MACE-MPA-0 (machine-learned potential) run on Sc2PtSn (space group P21/m), neutral Pt-on-Sn antisite, 32-atom cell, from the pure elements finished: formation energy E_f = -0.7 eV
r²SCAN+rVV10 run on SbSe2 (space group R-3m), sheet, 4 layers finished: density of states within about 0.2 eV of the Fermi energy = 0.624 states/eV per atom
r²SCAN-L run on PbBiSbO₆ (space group P312) finished: me* = 0.48 m_e
DFT-PBEsol run on IrAuSn4, (101) film, about 11 Å thick ({111} on the underlying cubic axes) finished: density of states within about 0.2 eV of the Fermi energy = 0.417 states/eV per atom
hybrid DFT (HSE06) run on tetragonal barium peroxide finished: computed largest Eg near the Fermi energy = 3.721 eV, computed energy of the lowest unoccupied state relative to the highest occupied state = 3.721 eV
DFT-PBEsol run on ZrMoGe (space group Pnma), (100) surface, 7.0 Å film finished: vacuum work function = 3.1 eV
optPBE-vdW run on Sc₂InAl₃N₆ (space group P-3m1), neutral antisite Sc on the Al sublattice (site 2 of 2), 48-atom cell, from the pure elements (remark: doubtful: it includes the strain energy of another functional's geometry) finished: formation energy E_f = -0.8 eV
hybrid DFT (HSE06) run on KCuTe (space group P6₃/mmc), Cd incorporated on the Cu sublattice, 1 in 8 finished: computed largest Eg near the Fermi energy = 0.923 eV, computed energy of the lowest unoccupied state relative to the highest occupied state = 0.000 eV
DFT-PBEsol run on Ti₃TaCo₄Si₄ (space group Pmm2) finished: ΔHf = -0.5 eV/atom
rVV10 run on Pt₂SSe₃ (space group P2₁/m), 2D form, 2 layers finished: electron affinity = 4.9 eV
r²SCAN-L run on SrRuIr₂Ga₄ (space group R-3m), Au incorporated on the Ru sublattice, 1 in 4 (remark: doubtful: it includes the strain energy of another functional's geometry) finished: substitutional energy = 1.0 eV
PET-OMat-S (machine-learned potential) run on MgIn₂CuAl₃Ge₂ (space group Amm2) finished: arithmetic mean of the Voigt and Reuss shear moduli = 19.64 GPa, polycrystalline Young's modulus (Hill) = 52.79 GPa, ω_max(Γ) of the simulation cell = 273.1 cm-1, mixing enthalpy with respect to P-62m Mg₃CuAl₃Ge₂ and P-62m In₃CuAl₃Ge₂ = 22.79 meV per atom, Poisson's ratio (Voigt–Reuss–Hill average) = 0.344, longitudinal wave velocity of the polycrystalline aggregate = 3.975 km s⁻¹
SCAN+rVV10 run on Y₂PdGa (space group P2₁/m), neutral Pd-site vacancy, 32-atom cell finished: density of states within about 0.4 eV of the Fermi energy = 0.667 states/eV per atom
DFT (r2SCAN) run on Ca4MnHgO6 (space group C2/m) finished: net magnetic moment μ = 0.4 μ_B/atom
r²SCAN+SOC run on MgSc4PtCu2 (space group R-3m), neutral Cu vacancy, 32-atom cell, from the pure elements (remark: doubtful: it includes the strain energy of another functional's geometry) finished: formation energy E_f = 1.3 eV
DFT-PBEsol run on sodium peroxide (space group Cmce), (110) surface, 6.4 Å film finished: electron affinity = 1.3 eV
DFT-PBEsol run on TaNbCrFe (space group P4mm) (remark: without LO-TO splitting) finished: ω_max(Γ) = 295 cm-1
PET-OMat-S (machine-learned potential) run on Nb₂CuC MAX phase, (11-20) surface, 4.7 Å film finished: E_surf = 2.3 J m-2
PET-MAD-S 1.6 (machine-learned potential) run on Mo₃Te₂Se₄ (space group Cm) (remark: doubtful: it includes the strain energy of another functional's geometry) finished: ΔHf = -0.6 eV/atom
hybrid DFT (HSE06) run on Mg₉Si₅ (space group P6₃/m), Sn incorporated on the Mg sublattice (4-fold site), 1 in 18 finished: density of states within about 0.4 eV of the Fermi energy = 0.147 states/eV per atom
DFT (LDA) run on Pt₂Si₃ (space group P6₃/mmc), (10-10) surface, 13.5 Å film (remark: doubtful: it includes the strain energy of another functional's geometry) finished: E_surf = 2.1 J m-2
DFT (r2SCAN) run on Sr₃Ag (space group R-3c) finished: density of states within about 0.4 eV of the Fermi energy = 0.878 states/eV per atom
DFT (r2SCAN) run on Cs₂TiSb₂ (space group Ibam), neutral Sb-site vacancy, 30-atom cell finished: cell spin magnetic moment = 3 μ_B, largest local magnetic moment (spin contribution) = 1.209 μ_B
PBEsol+DMFT run on CoAs₂O₆ (space group P-31m), (10-11) surface, 9.1 Å film (remark: not the ground state) finished: computed bandgap energy = 2.9 eV
SCAN+rVV10 run on MgCd₂HgTe₄ (space group I-4) finished: ΔHf = -0.5 eV/atom
HISS run on Ba₂AuCu (space group Amm2), (010) surface, 9.1 Å film finished: computed bandgap energy = 0.0 eV
PBEsol+DMFT run on YFe₄As₂ (space group P4₂/mnm), (100) surface, 10.7 Å film finished: largest persistent d-electron local moment in the paramagnet = 2.005 μ_B, highest instantaneous on-site magnetic moment of the d electrons = 2.446 μ_B
WC run on TaRh₈ (space group I4/mmm) finished: density of states within about 0.2 eV of the Fermi energy = 1.153 states/eV per atom
hybrid DFT (HSE06) run on LaPtAuGa₂ (space group P4/nmm), (110) surface, 4.4 Å film finished: density of states within about 0.2 eV of the Fermi energy = 0.384 states/eV per atom
DFT (r2SCAN) run on HfNi2Si2 (space group I4/mmm), Li substituting for Si, 25% Li finished: density of states within about 0.4 eV of the Fermi energy = 0.610 states/eV per atom
r²SCAN+SOC run on Mg₅Sn₂ (space group C2/c), neutral Mg-site vacancy (11-fold site), 28-atom cell, Mg-rich (remark: doubtful: it includes the strain energy of another functional's geometry) finished: formation energy E_f = 0.2 eV
HSE06+D3(BJ) run on Bi₂Sb₄SeTe₈ (space group P3m1), neutral Cu interstitial, 45-atom cell, from the pure elements (remark: doubtful: it includes the strain energy of another functional's geometry) finished: formation energy E_f = 0.8 eV